Calculated properties

1. trigonal Zn$_3$S$_2$Se(11$\bar{2}$0) surface (No. 156), film thickness 5.8 Å: DFT (PBE) electron affinity χ 3.6 eV
2. Se3S (Im-3m): DFT-LDA DOS within ~0.4 eV of E$_F$ 0.483 states/eV per atom, G$_H$ 13.16 GPa, polycrystalline Young's modulus (Hill) 37.65 GPa, Voigt-Reuss-Hill Poisson ratio ν$_{VRH}$ 0.431
3. trigonal intermetallic AuCuSn$_2$(11$\bar{2}$0) surface (No. 164), film thickness 8.5 Å: DFT (PBEsol) work function φ 4.6 eV
4. hexagonal dirubidium carbonate(10$\bar{1}$1) surface (No. 193), film thickness 6.1 Å: MACE-MPA-0 (machine-learned potential) E$_{surf}$ 0.3 J/m²
5. orthorhombic manganese nickel fluoride MnNiF$_4$ (No. 65), neutral F vacancy defect (next to 2 Mn and 1 Ni), supercell of 24 atoms: DFT (PBEsol) total magnetization of the cell 13 μ_B, maximum local spin moment 4.357 μ_B
6. monoclinic hafnium titanium sulfide Hf$_2$TiS$_6$ (No. 12), nanosheet, number of layers: 2: HSE06 hybrid DFT calculated energy gap 1.4 eV
7. Ti6BGa2 (P-62m): DFT (PBE) E$_{form}$ -0.4 eV per atom
8. trigonal magnesium zinc oxide MgZn$_2$O$_3$ (No. 156), neutral Mg vacancy defect, +0.75% equibiaxial strain in (0001) ∥ cubic {111}, supercell size: 24 atoms: DFT (PBE) total magnetization of the cell 1.999 μ_B, maximum local spin moment 0.356 μ_B
9. Ge$_3$H, nanosheet, outermost H replaced by Cl: r2SCAN meta-GGA electron affinity χ 5.5 eV
10. trigonal ordered Ge$_{0.75}$Sn$_{0.25}$(11$\bar{2}$0) surface (No. 156), 4.2-Å-thick slab passivated with hydrogen: DFT (PBEsol) E$_{vac}$ − E$_{VBM}$ 5.3 eV
11. trigonal ordered AlSe$_{0.75}$S$_{0.25}$ (No. 156), neutral Cu interstitial, supercell of 32 atoms: PBE+D3(BJ) (remark: doubtful) total magnetization of the cell 0.337 μ_B, maximum local spin moment 0.023 μ_B
12. monoclinic In$_3$Al$_2$GaP$_2$As$_4$ (No. 5): DFT (PBE) crystal density 4.522 g/cc, mean nearest-neighbour (NN) spacing 2.498 Å, lattice parameter a 5.867 Å, length of lattice vector b 17.61 Å, c-axis lattice parameter 5.897 Å, conventional unit cell angle β 90.01 degrees
13. rhombohedral Si$_3$C$_2$ (No. 166), neutral F interstitial, supercell of 40 atoms, under silicon-rich conditions: DFT-LDA (remark: doubtful: it includes the strain energy of another functional's geometry) E$_{form}$ -1.3 eV
14. monoclinic digallium trisulfide (No. 9), neutral Li interstitial, supercell of 30 atoms, under gallium-rich conditions: DFT (PBE) E$_{form}$ -0.8 eV
15. cubic lithium palladium antimonide LiPd$_2$Sb(110) surface (No. 225), film thickness 4.5 Å: WC DOS within ~0.2 eV of E$_F$ 0.485 states/eV per atom
16. orthorhombic ordered Hf$_{0.5}$Zr$_{0.5}$O$_2$ (No. 59): DFT (PBE) calculated minimum direct energy gap 4.267 eV
17. tetragonal ordered Ba$_{0.5}$Sr$_{0.5}$O (No. 123): DFT (PBEsol) mean atomic volume 19 Å^3/atom
18. hcp Mn (P63/mmc), (0001) surface, 8.0 Å film: DFT-LDA (remark: doubtful) calculated energy gap 0.0 eV [measured: bulk Mn (phase not stated): band gap = 0 eV (a metal, no gap)]
19. Ga3AsSb2 (P3m1), Mg substituting for Ga (next to 3 As and 1 Sb), 1 in 12: DFT (PBEsol) lattice parameter a 4.235 Å, c-axis lattice parameter 10.40 Å, average bond length at the dopant site (4 nearest neighbors) 2.640 Å, relative variation of the volume per atom 0.791 %
20. hexagonal TaSiC$_2$ (No. 186): vdW-DF-cx (remark: doubtful: it includes the strain energy of another functional's geometry) E$_{form}$ 0.1 eV per atom
21. tetragonal intermetallic BaCu$_3$Ga$_4$ (No. 123), Co at the Cu position (8-fold site), with 8.33% cobalt: DFT (PBE) lattice parameter a 4.307 Å, c-axis lattice parameter 8.294 Å, average bond length at the dopant site (8 nearest neighbors) 2.486 Å, relative variation of the volume per atom -1.063 %
22. Re2WO9 (P-3m1): DFT (PBEsol) mean atomic volume 13 Å^3/atom
23. orthorhombic ordered Ga$_{0.5}$Al$_{0.5}$Sb$_{0.75}$As$_{0.25}$ (No. 42): DFT (PBEsol) bulk modulus K 57 GPa
24. Na2TaNbO6 (Fm-3m): SevenNet-l3i5+D3(BJ) (machine-learned potential) mean atomic volume 13 Å^3/atom